Task: estimate the r²SCAN result for GaP (F-43m) at 6.25% Cd occupancy of the Ga site (1.5×10²¹ Cd atoms per cm³) (periodic dopant array, charge state q = 0, cell fixed to the undoped r2SCAN lattice, local symmetry -43m) (remark: not checked against measurements).
Answer: mean nearest-neighbour distance of cadmium 2.488 Å, off-centre displacement of cadmium 0.00 Å and average bond length of the replaced host atom before doping 2.361 Å